{"formula": "La6Ag5Zn", "sg": "Immm", "xc": "r2SCAN", "average QTAIM charge of La [e]": 1.30, "average QTAIM charge of Ag [e]": -1.32, "average QTAIM charge of Zn [e]": -1.17}
{"formula": "chromium tetrafluoride", "sg": "P21/c", "xc": "r2SCAN+U+rVV10", "average QTAIM charge of Cr [e]": 2.33, "average QTAIM charge of F [e]": -0.58}
{"formula": "MgFeAl9", "sg": "P63/mmc", "xc": "r2SCAN", "average QTAIM charge of Mg [e]": 1.36, "average QTAIM charge of Fe [e]": -5.19, "average QTAIM charge of Al [e]": 0.43}
{"formula": "Ti6IrSn", "sg": "Amm2", "xc": "r2SCAN", "average QTAIM charge of Ti [e]": 0.77, "average QTAIM charge of Ir [e]": -2.88, "average QTAIM charge of Sn [e]": -1.71}
{"formula": "CrZrTiO6", "sg": "P42nm", "xc": "r2SCAN+U", "average QTAIM charge of Cr [e]": 2.12, "average QTAIM charge of Zr [e]": 2.71, "average QTAIM charge of Ti [e]": 2.42, "average QTAIM charge of O [e]": -1.21}
{"formula": "HgC4N2H4Br2", "sg": "Imma", "xc": "r2SCAN+rVV10", "average QTAIM charge of Hg [e]": 0.85, "average QTAIM charge of C [e]": 0.27, "average QTAIM charge of N [e]": -0.71, "average QTAIM charge of H [e]": 0.13, "average QTAIM charge of Br [e]": -0.52}
{"formula": "Sc2AlGe2", "sg": "P4/mbm", "xc": "r2SCAN", "average QTAIM charge of Sc [e]": 1.46, "average QTAIM charge of Al [e]": 0.90, "average QTAIM charge of Ge [e]": -1.91}
{"formula": "LaIrF7", "sg": "P21/c", "xc": "r2SCAN", "average QTAIM charge of La [e]": 2.43, "average QTAIM charge of Ir [e]": 2.23, "average QTAIM charge of F [e]": -0.67}
{"formula": "Ba8Au5Ge", "sg": "I-4", "xc": "r2SCAN", "average QTAIM charge of Ba [e]": 1.16, "average QTAIM charge of Au [e]": -1.45, "average QTAIM charge of Ge [e]": -1.97}
{"formula": "Hf3IrSi3", "sg": "C2/m", "xc": "r2SCAN", "average QTAIM charge of Hf [e]": 1.48, "average QTAIM charge of Ir [e]": -2.05, "average QTAIM charge of Si [e]": -0.79}
{"formula": "CdBiSb", "sg": "P1", "xc": "r2SCAN+rVV10", "average QTAIM charge of Cd [e]": 0.17, "average QTAIM charge of Bi [e]": 0.02, "average QTAIM charge of Sb [e]": -0.18}
{"formula": "Sc2MgHf", "sg": "R-3m", "xc": "r2SCAN", "average QTAIM charge of Sc [e]": 0.84, "average QTAIM charge of Mg [e]": -0.57, "average QTAIM charge of Hf [e]": -1.12}
{"formula": "melilite-type Sr2ZnGe2OS6", "xc": "r2SCAN", "average QTAIM charge of Sr [e]": 1.59, "average QTAIM charge of Zn [e]": 0.99, "average QTAIM charge of Ge [e]": 1.66, "average QTAIM charge of O [e]": -1.33, "average QTAIM charge of S [e]": -1.03}
{"formula": "Ta10Ga6B", "sg": "P-31m", "xc": "r2SCAN", "average QTAIM charge of Ta [e]": 0.82, "average QTAIM charge of Ga [e]": -1.06, "average QTAIM charge of B [e]": -1.78}
{"formula": "Hf4BC2", "sg": "Cmcm", "xc": "r2SCAN", "average QTAIM charge of Hf [e]": 1.63, "average QTAIM charge of B [e]": -2.10, "average QTAIM charge of C [e]": -2.22}
{"formula": "OsCl2F3", "sg": "P-1", "xc": "r2SCAN+rVV10", "average QTAIM charge of Os [e]": 2.27, "average QTAIM charge of Cl [e]": -0.27, "average QTAIM charge of F [e]": -0.58}
{"formula": "Mg2Pt3Zn", "sg": "P-3m1", "xc": "r2SCAN", "average QTAIM charge of Mg [e]": 1.63, "average QTAIM charge of Pt [e]": -1.29, "average QTAIM charge of Zn [e]": 0.60}
{"formula": "TiMn2Co", "sg": "F-43m", "xc": "r2SCAN", "average QTAIM charge of Ti [e]": 1.23, "average QTAIM charge of Mn [e]": -0.08, "average QTAIM charge of Co [e]": -1.06}
{"formula": "Mg6AlBi", "sg": "Amm2", "xc": "r2SCAN", "average QTAIM charge of Al [e]": -2.28, "average QTAIM charge of Bi [e]": -2.30}
{"formula": "Mg6Au10Zn", "sg": "P-31m", "xc": "r2SCAN", "average QTAIM charge of Mg [e]": 1.63, "average QTAIM charge of Au [e]": -1.01, "average QTAIM charge of Zn [e]": 0.36}
{"formula": "Ba2SrAs4", "sg": "Fdd2", "xc": "r2SCAN+rVV10", "average QTAIM charge of Ba [e]": 1.31, "average QTAIM charge of Sr [e]": 1.43, "average QTAIM charge of As [e]": -1.01}
{"formula": "Y4PdAl", "sg": "C2/c", "xc": "r2SCAN", "average QTAIM charge of Y [e]": 1.16, "average QTAIM charge of Pd [e]": -2.16, "average QTAIM charge of Al [e]": -2.48}
{"formula": "Ru3IrO8", "sg": "Immm", "xc": "r2SCAN", "average QTAIM charge of Ru [e]": 1.86, "average QTAIM charge of Ir [e]": 1.90, "average QTAIM charge of O [e]": -0.94}
{"formula": "MnSn5Se6", "sg": "C2/m", "xc": "r2SCAN+rVV10", "average QTAIM charge of Mn [e]": 1.16, "average QTAIM charge of Sn [e]": 0.92, "average QTAIM charge of Se [e]": -0.96}
{"formula": "Sc4Ni2RhIn", "sg": "R-3m", "xc": "r2SCAN", "average QTAIM charge of Sc [e]": 1.50, "average QTAIM charge of Ni [e]": -1.31, "average QTAIM charge of Rh [e]": -2.10, "average QTAIM charge of In [e]": -1.28}
{"formula": "Ba7SrPd3", "sg": "Cm", "xc": "r2SCAN+rVV10", "average QTAIM charge of Ba [e]": 0.65, "average QTAIM charge of Sr [e]": 0.85, "average QTAIM charge of Pd [e]": -1.74}
{"formula": "(ClO2)BF4", "sg": "Cc", "xc": "r2SCAN+rVV10", "average QTAIM charge of B [e]": 2.52, "average QTAIM charge of Cl [e]": 2.46, "average QTAIM charge of O [e]": -0.85, "average QTAIM charge of F [e]": -0.82}
{"formula": "La3MgCu2", "sg": "P4/mmm", "xc": "r2SCAN", "average QTAIM charge of La [e]": 1.02, "average QTAIM charge of Mg [e]": -0.44, "average QTAIM charge of Cu [e]": -1.31}
{"formula": "La3CoIn", "sg": "P63/mmc", "xc": "r2SCAN", "average QTAIM charge of La [e]": 0.97, "average QTAIM charge of Co [e]": -1.18, "average QTAIM charge of In [e]": -1.71}
{"formula": "C12H8S4", "sg": "P-1", "xc": "r2SCAN+rVV10", "average QTAIM charge of C [e]": -0.06, "average QTAIM charge of H [e]": 0.07, "average QTAIM charge of S [e]": 0.04}
{"formula": "C16H16O2S", "sg": "P-1", "xc": "r2SCAN+rVV10", "average QTAIM charge of C [e]": 0.06, "average QTAIM charge of H [e]": 0.08, "average QTAIM charge of O [e]": -1.24, "average QTAIM charge of S [e]": 0.19}
{"formula": "CH3Cl3Sn", "sg": "Pnma", "xc": "r2SCAN+rVV10", "average QTAIM charge of Sn [e]": 1.90, "average QTAIM charge of C [e]": -0.45, "average QTAIM charge of H [e]": 0.10, "average QTAIM charge of Cl [e]": -0.58}